{"formula": "SiCl3 on Ni(111)", "xc": "RPBE//rev-vdW-DF2", "remark": "the same calculation in rev-vdW-DF2 missed its lab check", "formation energy (against HCl(g), SiH4(g) and H2(g)) [eV]": -2.32}
{"formula": "SiH3SiH2SiH2 adsorbed on Si-terminated Mo5Si3(110)", "xc": "r²SCAN+rVV10//rev-vdW-DF2", "remark": "the same calculation in rev-vdW-DF2 missed its lab check; a bond is so stretched that an adsorbate may be little more than its pieces; some starts fell apart, so it may be short-lived", "formation energy (against SiH4(g) and H2(g)) [eV]": -1.90}
{"formula": "Mo(CO)2(NO) on Mo(111)", "xc": "RPBE//rev-vdW-DF2", "remark": "the same calculation in rev-vdW-DF2 missed its lab check", "formation energy (against Mo(s), CH4(g), H2O(g), NH3(g) and H2(g)) [eV]": 4.29}
{"formula": "chlorine interstitial (Cl_i) in a-In-Ga-Zn-O with In:Ga:Zn = 2:3:1", "case": "where the charge -1 state is a chloride ion with Cl bound to one In at 2.56 Å and another at 2.74 Å, Fermi energy at the conduction band edge, relative to half a Cl2 molecule", "xc": "HSE06 (relaxed in HSE06)", "remark": "a learned potential made the glass; not checked against measurements; one site in one model; includes a lasting rearrangement of the glass", "formation energy (charge -1) [eV]": -0.56}
{"formula": "oxygen interstitial (O_i) in a-In-Ga-Zn-O with In:Ga:Zn = 2:1:1", "case": "at a site where it rests at charge 0 as a peroxide ion, with O bonded to In at 2.25 Å, In at 2.34 Å, and O bonded to In at 2.23 Å, In at 2.29 Å, In at 2.30 Å, Fermi level at the conduction band minimum, against ½O2", "xc": "hybrid DFT (HSE06)", "remark": "a learned potential made the glass; not checked against measurements, and a related check on crystals missed; a single hole may be bound too weakly; one site in one model; a lower form of another sort isn't counted", "formation energy (charge -1) [eV]": 0.51}
{"formula": "SiH3 adspecies on the Si-terminated (011) surface of PtSi (cell axes b < a < c)", "xc": "optB88-vdW//rev-vdW-DF2", "remark": "the same calculation in rev-vdW-DF2 missed its lab check", "formation energy (against SiH4(g) and H2(g)) [eV]": -0.91}
{"formula": "cyclo[CH(SiI)CHCHCHCH] adsorbed on Si-terminated TiSi(210) (axes b < c < a)", "xc": "RPBE//rev-vdW-DF2", "remark": "the same calculation in rev-vdW-DF2 missed its lab check", "formation energy (against HI(g), SiH4(g), CH4(g) and H2(g)) [eV]": 5.66}
{"formula": "molecular O2 interstitial defect in low-density a-InGaZnO4 (5.53 g/cc)", "case": "site: beside a void, form at q = 0: triplet O2, metal bonds: none on either O, EC − EF = 0 eV, reference: O2(g)", "xc": "HISS", "remark": "a learned potential made the glass; not checked against measurements, and a related check on crystals missed; without dispersion; one site in one model", "formation energy (charge 0) [eV]": 0.54, "formation energy (charge -1) [eV]": -0.53}
{"formula": "SiF2CH3 adsorbed on Mo/Si-terminated tetragonal MoSi2(110)", "xc": "RPBE//rev-vdW-DF2", "remark": "the same calculation in rev-vdW-DF2 missed its lab check", "formation energy (against CH4(g), SiH4(g), HF(g) and H2(g)) [eV]": -2.35}
{"formula": "CCCCC on Ir(111)", "xc": "r²SCAN+rVV10//rev-vdW-DF2", "remark": "the same calculation in rev-vdW-DF2 missed its lab check", "formation energy (against CH4(g) and H2(g)) [eV]": 9.63}
{"formula": "cyclo-[C(C(C)(CH2))CCHC(CH3)(O)CHCH] on Ru(10-11)", "xc": "rev-vdW-DF2", "remark": "this method missed its lab check", "formation energy (against CH4(g), H2O(g) and H2(g)) [eV]": 8.11}
{"formula": "F on O's site in amorphous In-Ga-Zn oxide (In:Ga:Zn = 5:1:6)", "case": "at an O site originally bonded to In at 2.14 Å, In at 2.20 Å, In at 2.21 Å, Fermi level at the conduction band minimum, against ½F2 and ½O2", "xc": "hybrid DFT (HSE06)", "remark": "a learned potential made the glass; not checked against measurements; one site in one model", "formation energy (charge +1) [eV]": -1.69}
{"formula": "interstitial O in non-crystalline In-Ga oxide of metal ratio In:Ga = 1:2", "case": "at a site where it rests at charge 0 as a peroxide ion, with O bonded to Ga at 1.82 Å, and O bonded to Ga at 1.81 Å, Ga at 2.22 Å, Fermi level at the conduction band minimum, against ½O2", "xc": "HISS", "remark": "a learned potential made the glass; not checked against measurements, and a related check on crystals missed; a single hole may be bound too weakly; one site in one model; includes a lasting rearrangement of the glass; a lower form of another sort isn't counted", "formation energy (charge -1) [eV]": -0.05}
{"formula": "Mo(NH3)(CO)5 adsorbed on Mo/N-terminated β-Mo2N(001)", "xc": "RPBE//rev-vdW-DF2", "remark": "the same calculation in rev-vdW-DF2 missed its lab check", "formation energy (against Mo(s), CH4(g), H2O(g), NH3(g) and H2(g)) [eV]": 8.35}
{"formula": "atomic H adsorbed on Al-terminated θ-CuAl2(001) precovered with 6.8 CH3 per nm²", "case": "1.46 nm² cell", "xc": "r²SCAN+rVV10//rev-vdW-DF2", "remark": "the same calculation in rev-vdW-DF2 missed its lab check on clean surfaces; the surface itself rearranges", "formation energy (against H2(g)) [eV]": -0.26, "change in adsorption energy from the clean surface (positive if weaker) [eV]": -0.19}
{"formula": "SiH2CH3 adsorbed on Si-terminated C54-TiSi2(111)", "xc": "rev-vdW-DF2", "remark": "this method missed its lab check", "formation energy (against CH4(g), SiH4(g) and H2(g)) [eV]": -0.29}
{"formula": "fluorine interstitial (F_i) in a-In-Ga-Zn-O with In:Ga:Zn = 1:3:2", "case": "fluoride when the charge is -1, F bridging Zn, Zn and In at 2.07, 2.11 and 2.16 Å respectively, Fermi level at the CB minimum, μ_F taken from ½F2", "xc": "DFT (r2SCAN)", "remark": "a learned potential made the glass; not checked against measurements; one site in one model", "formation energy (charge -1) [eV]": -3.38}
{"formula": "CHCHCHC on Pt(111)", "xc": "RPBE//rev-vdW-DF2", "remark": "the same calculation in rev-vdW-DF2 missed its lab check", "formation energy (against CH4(g) and H2(g)) [eV]": 5.52}
{"formula": "O interstitial close to the Si(001)/Si4O5N2 interface", "case": "5.0 Å into the amorphous Si4O5N2 from interface 2, bonded to 1 N + 1 Si at charge 0, bonded to 2 Si at charge -2, Fermi level at the VBM of Si, against O2 molecules", "xc": "hybrid DFT (HSE06)", "remark": "one site in one model; not converged with the cell's size; its depth differs with its charge; not checked against measurements", "formation energy (charge -1) [eV]": 0.70}
{"formula": "interstitial F in non-crystalline In-Ga oxide of metal ratio In:Ga = 1:1", "case": "fluoride site at q = -1, F–In bond lengths 2.17, 2.18 and 2.24 Å, EF at the CBM, referenced to ½F2", "xc": "HSE06 (relaxed in HSE06)", "remark": "a learned potential made the glass; not checked against measurements; one site in one model", "formation energy (charge -1) [eV]": -2.98}
{"formula": "SiH3SiH adsorbed on Si-terminated TaSi2(10-12)", "xc": "RPBE//rev-vdW-DF2", "remark": "the same calculation in rev-vdW-DF2 missed its lab check", "formation energy (against SiH4(g) and H2(g)) [eV]": -0.50}
{"formula": "RuAl", "sg": "No. 221", "case": "neutral Al vacancy (VAl), chemical potentials bounded by the elemental phases or spontaneous vacancy formation, competing compounds not considered", "xc": "RPBE on r²SCAN geometries", "remark": "not checked against measurements; the vacancy wasn't relaxed in its final electronic state; the vacancy reconstructs", "formation energy (Ru-rich) [eV]": 2.27, "formation energy (Al-rich) [eV]": 3.54}
{"formula": "substitutional N at the O site in a-InGaZnO with In:Ga:Zn = 2:2:1", "case": "EF = E_CBM, chemical potentials from ½N2 and ½O2, O site with bonds of 1.93 Å to Ga, 2.09 and 2.15 Å to In and 2.15 Å to Zn before substitution", "xc": "HISS", "remark": "a learned potential made the glass; not checked against measurements, and a related check on crystals missed; one site in one model", "formation energy (charge +1) [eV]": 6.27, "formation energy (charge -1) [eV]": 3.97}
{"formula": "SiCl3 adsorbed on Si-terminated ZrSi2(021) (axes c < a < b)", "xc": "RPBE//rev-vdW-DF2", "remark": "the same calculation in rev-vdW-DF2 missed its lab check", "formation energy (against HCl(g), SiH4(g) and H2(g)) [eV]": -2.37}